| crystal | space group | case | method | remark | result |
|---|---|---|---|---|---|
| PtNi₃O₆ | R3, rhombohedral | neutral interstitial Cu (Cuᵢ), 40-atom cell, from the pure elements | PBEsol | doubtful: the cell isn't fully relaxed | ΔE_f 2.51 eV |
| Pt₄Cu₂Al₉ | P1̄, triclinic | - | HSE06 | - | density of states within about 0.4 eV of the Fermi energy 0.184 states/eV per atom |
| MgPb₆S₇ | P1̄, triclinic | neutral S-site vacancy (V_S) (site 2 of 4), 28-atom cell | DD-RSH-CAM | - | calculated max. energy gap near E_F 0.899 eV; calculated HOMO-LUMO energy gap ΔE_HL 0.899 eV |
| BaSrPdAg | F4̄3m, cubic | neutral Ba-site vacancy (V_Ba), 32-atom cell | PBEsol | - | density of states within about 0.4 eV of the Fermi energy 0.456 states/eV per atom |
| Zr6N5 | C2/m | - | PET-MAD-S 1.6 (machine-learned potential) | - | modulus of rigidity (Hill average) 129.7 GPa; E_VRH 321.4 GPa; isotropic Poisson ratio (VRH) 0.239; aggregate compressional wave velocity V_P 7.335 km s⁻¹; transverse wave speed c_T in a polycrystalline solid 4.297 km s⁻¹; Debye temperature from elastic constants 599.2 K |
| Ti₂TaRu₄Al | P4/mmm, tetragonal | - | r²SCAN+rVV10 | - | density of states within about 0.4 eV of the Fermi energy 0.166 states/eV per atom |
| Sb₂STe₂ | P1̄, triclinic | neutral antisite S on the Sb sublattice (S_Sb) (next to 2 S and 4 Te), 30-atom cell, from the pure elements | PET-OMat-S+D3(BJ) (machine-learned potential) | - | ΔE_f 0.98 eV |
| Zr₅Ru | C2/m, monoclinic | - | rMGGAC | - | density of states within about 0.4 eV of the Fermi energy 1.039 states/eV per atom |
| wurtsalt ZnZrN₂ | - | Si on the N site (Si_N) (6-fold site), 1 in 18 | AM05 | - | net spin magnetization integrated over the cell 0.998 μ_B; largest single-site spin moment (m_max) 0.190 μ_B |
| HfFe₄Pt | F4̄3m, cubic | - | WC | - | density of states within about 0.4 eV of the Fermi energy 0.928 states/eV per atom; spin polarization near E_F -27.60 %; largest single-site spin moment (m_max) 2.022 μ_B |
| Ta₄MoSe₁₀ | Cm, monoclinic | Sb on the Ta site (Sb_Ta) (site 3 of 4), 1 in 12 | r²SCAN-L | - | density of states within about 0.4 eV of the Fermi energy 0.490 states/eV per atom |
| (110)-oriented VWPd₄ surface | P4/mmm, tetragonal | 7.7 Å film | r2SCAN | - | density of states within about 0.2 eV of the Fermi energy 0.919 states/eV per atom |
| Au8Cu3 | C2/m | neutral H interstitial, 33-atom cell, Cu-rich | vdW-DF3-opt1 | doubtful: it includes the strain energy of another functional's geometry | ΔE_f 0.54 eV |
| (010)-oriented ordered PbS₀.₂Te₀.₈ surface | C2/m, monoclinic | 9.0 Å film | rev-vdW-DF2 | - | calculated minimum direct energy gap 0.898 eV |
| A15 Ta₃Sn | - | Hf on the Ta site (Hf_Ta), 1 in 24 | HSE06 | - | substitution energy E_sub 0.21 eV |
| Pt₂Cu | - | film, in (0001) orientation,, about 13 Å thick, with Au for the outermost Pt | LDA (VWN) | - | calculated VBM–CBM gap 0.00 eV |
| (101̄0)-oriented Hf₃Ti₃GeSi₂ surface | P6̄2m, hexagonal | 6.0 Å film | r2SCAN | - | WF 3.97 eV |
| Ta₃WMo₈ | Immm, orthorhombic | - | r²SCAN+rVV10 | - | density of states within about 0.4 eV of the Fermi energy 0.444 states/eV per atom |
| PdSe₆I₂ | P1̄, triclinic | - | LDA | - | reciprocal of the direction-averaged inverse hole effective mass 1.051 m_0 |
| ordered Hf₀.₅Zr₁.₅C | P3̄m1, trigonal | N on the C site (N_C) (next to 6 Zr), 1 in 12 | r2SCAN | - | substitution energy E_sub -2.01 eV |
| TaNb₃Cr₃ | P6mm, hexagonal | - | MS-B86bl | doubtful: it includes the strain energy of another functional's geometry | ΔH_f 0.10 eV/atom |
| KAuC₂ | P4₂/mmc, tetragonal | - | r2SCAN | doubtful | reciprocal of the direction-averaged inverse hole effective mass 0.667 m_0 |
| (110)-oriented ScNbRuRh surface | F4̄3m, cubic | 13.4 Å film | LDA | doubtful | density of states within about 0.2 eV of the Fermi energy 0.796 states/eV per atom |
| Li3CuAgO4 | Cm | - | MACE-MPA-0 (machine-learned potential) | doubtful: the cell and its end members may not have kept one structure | energy relative to the composition-weighted average of Li₃Cu₂O₄ and Li₃Ag₂O₄ in their C2/m forms 13.51 meV per atom |
| Zr₈Bi | I4/mmm, tetragonal | - | r2SCAN | - | lattice constant a 9.920 angstrom; lattice constant c 4.272 angstrom |
| Nb4TaIr11 | Amm2 | close pair | HSE06 | doubtful: it includes the strain energy of another functional's geometry | pair binding energy (negative = bound) 0.341 eV |
| Sc₃FeIn₃Ge₂ | P31m, trigonal | neutral antisite Sc on the Ge sublattice (Sc_Ge), 27-atom cell, from the pure elements | LDA | doubtful: it includes the strain energy of another functional's geometry | ΔE_f 2.80 eV |
| Ca₅MnP₄ | Cm, monoclinic | - | r2SCAN | not the ground state | lattice constant a 16.54 angstrom; lattice parameter b 4.092 angstrom; lattice constant c 7.186 angstrom; D_calc 2.592 g/cm^3; mean distance to the closest neighbouring atom 2.742 angstrom; conventional-cell β 91.94 degrees |
| ordered Sn₀.₃₇₅Ge₀.₆₂₅Se | Cm, monoclinic | - | LDA | doubtful: it includes the strain energy of another functional's geometry | energy relative to the composition-weighted average of SnSe and GeSe in their Pnma forms 5.399 meV per atom |
| Mg₂HgO₃ | C2/m, monoclinic | - | rev-vdW-DF2 | doubtful: the cell and its end members may not have kept one structure | energy relative to the composition-weighted average of HgO and MgO in their P3221 forms 185.2 meV per atom |
| LiNd₂O₃H | Immm, orthorhombic | - | PBEsol | - | total magnetic moment per atom 0.86 μB/atom |
| NiAgCu2 | R3m | (11-20) surface, 6.6 Å film | HISS | doubtful | WF 4.10 eV |